Pb₂(BO₃)Br in #150, (0001) surface by r2SCAN+rVV10 → semilocal electron affinity 3.04 eV, semilocal ionisation energy 6.67 eV
skippenite (Bi₂TeSe₂) in #166, (0001) surface by r2SCAN+rVV10 → semilocal electron affinity 4.61 eV, semilocal ionisation energy 5.46 eV